Computed values

Calculations on a neutral O vacancy (next to 2 Ge and 1 Sc) in Sc4GeO8 (C2/m) (26-atom cell, from the pure elements) with DFT-PBEsol yield a formation energy of 4.37 eV. Calculations on ScRhAu$_{2}$ (I4/mmm, No. 139) with DFT-PBEsol yield a formation energy of -0.66 eV/atom. With B3LYP, we obtain for V$_\text{As}^{×}$ in HfAsO$_{4}$F (C2/m, No. 12) (28-atom simulation cell) a computed widest gap near the Fermi level of 3.128 eV, a computed gap between filled and empty levels of 3.128 eV, a net spin moment of the cell of 1 μB and a largest spin moment on one atom of 0.834 μB. Calculations on V$_\text{Cu}^{×}$ (11-fold site) in AgCu$_{5}$P (P4/mmm, No. 123) (28-atom simulation cell) with DFT-HSE06 yield a density of states within about 0.4 eV of the Fermi level of 0.254 states/eV per atom. Calculations on TiWAlC (P$\bar{6}$m2, No. 187) with DFT-r2SCAN yield a density of states within about 0.4 eV of the Fermi level of 0.479 states/eV per atom. Calculations on V$_\text{Cs}^{×}$ in CsGaP (Immm, No. 71) (30-atom simulation cell) with DFT-HSE06 yield a density of states within about 0.4 eV of the Fermi level of 0.155 states/eV per atom. With DFT-PBEsol, we obtain for V$_\text{Pd}^{×}$ (next to 8 Mg and 2 Pd) in SrMg$_{9}$Pd$_{3}$ (P$\bar{1}$, No. 2) (26-atom simulation cell) a density of states within about 0.4 eV of the Fermi level of 0.481 states/eV per atom. Calculations on Hf$_{7}$ZrSi$_{2}$C$_{4}$ (Cm, No. 8) with DFT-r2SCAN yield a density of states within about 0.4 eV of the Fermi level of 0.378 states/eV per atom, a shear modulus (Hill average) of 114.1 GPa, a Young's modulus (Hill average) of 283.1 GPa, an energy of mixing from Zr4SiC2 and Hf4SiC2 in the Cmcm structure of 6.175 meV/atom, a Poisson's ratio (Hill average) of 0.241 and a longitudinal speed of sound in a polycrystal of 5.501 km/s. With r2SCAN+rVV10, we obtain for a (001) slab of Ni$_{2}$Cu (C2/c, No. 15) (4.0 Å thick) a work function of 4.90 eV. Calculations on Te$_\text{Br}$ in Cs$_{2}$LiIrBr$_{6}$ (P$\bar{3}$m1, No. 164) (1 in every 18 substituted) with r2SCAN+D3(BJ)-ATM yield a net spin moment of the cell of 1 μB and a largest spin moment on one atom of 0.376 μB. With DFT-PBEsol, we obtain for Cl substituting for S in MgZnS2 (P-4m2) (under +1.5% of biaxial strain in the (001) plane, 1 in 16) a substitution energy of 1.36 eV. Calculations on Nb$_{2}$Pt$_{2}$S$_{4}$TeSe$_{3}$ (P1, No. 1) with PET-OMAD-S (machine-learned potential) (remark: doubtful: it includes the strain energy of another functional's geometry) yield a formation energy of -0.62 eV/atom. With DFT-PBEsol, we obtain for a (100) slab of SrRh$_{2}$Sn$_{2}$ (P4/nmm, No. 129) (6.8 Å thick) a density of states within about 0.2 eV of the Fermi level of 0.614 states/eV per atom. Calculations on MgY$_{2}$Rh$_{4}$P$_{3}$ (C222, No. 21) with DFT-r2SCAN yield a density of states within about 0.4 eV of the Fermi level of 0.412 states/eV per atom. With HLE16, we obtain for Sn$_\text{Tl}$ in PdTl$_{2}$Cl$_{6}$ (Fm$\bar{3}$m, No. 225) (1 in every 8 substituted) a computed widest gap near the Fermi level of 0.775 eV and a computed gap between filled and empty levels of 0.000 eV. With PET-OMat-S (machine-learned potential), we obtain for Sc$_{5}$MoN$_{6}$ (C2/m, No. 12) a shear modulus (Hill average) of 159.4 GPa, a Young's modulus (Hill average) of 381.7 GPa, a Poisson's ratio (Hill average) of 0.198, a longitudinal speed of sound in a polycrystal of 9.150 km/s, a transverse speed of sound in a polycrystal of 5.617 km/s and an elastic Debye temperature of 827.7 K.